Simulation summary

1. NbSeI$_{3}$ (C2/c), Sb at the Se position (SbSe), 1/8 substitution: r2SCAN+D3(BJ) total magnetization of the cell 1 μB, max. atomic spin moment m$_{s}$ 0.252 μB
2. FeCo$_{4}$Ga$_{5}$ (P4/mmm): r2SCAN (remark: doubtful: it includes the strain energy of another functional's geometry) enthalpy of formation -0.13 eV/atom